Simulation summary

When MgBi in #164 is calculated with r2SCAN, the net magnetization is 0.0 μB per atom.
When LaCuOS in #129 is calculated with r2SCAN+rVV10, the net magnetization is 0.0 μB per atom.
When Zn6SiO8 in #121 is calculated with HSE06, the net magnetization is 0.0 μB per atom.
When rhombohedral LaGaO3 in R-3c is calculated with r2SCAN, the net magnetization is 0.0 μB per atom.
We ran r2SCAN on hexagonal Pd2Ge in P-62m and found that its net magnetization is 0.0 μB per atom.
We ran r2SCAN on Ca3Sb in #176 and found that its net magnetization is 0.4 μB per atom.
When CsBi2F7 in Cmmm is calculated with PBEsol, the net magnetization is 0.0 μB per atom.
We ran r2SCAN on KAlF4 in #62 and found that its net magnetization is 0.0 μB per atom.